Simulation summary

## alpha-quartz SiO2 (space group P3221), As on Si's site next to P on Si's site, charge -1, spin 1/2, about C1 symmetry, nucleus: O with 1 Si at 1.58 Å and 1 As at 2.07 Å, 2.07 Å from the atom with the most spin
HSE06 results
remark: this charge is never the stable one
¹⁷O A-tensor eigenvalue of smallest magnitude: 7.39 MHz
¹⁷O A-tensor eigenvalue of intermediate magnitude: 9.33 MHz
largest-magnitude principal value of the ¹⁷O hyperfine tensor: -19.9 MHz
A_iso^core(¹⁷O): 6.64 MHz